First-principles data

Compound & Theory & Remark & Valence band offset E$_v$(HfS$_3$) − E$_v$(BiOCl) [eV] \\
\hline
2D heterostructure BiOCl/HfS$_3$ & r2SCAN+rVV10 with HSE06 band edges & this method failed a lab check: barrier for holes & 1.62 \\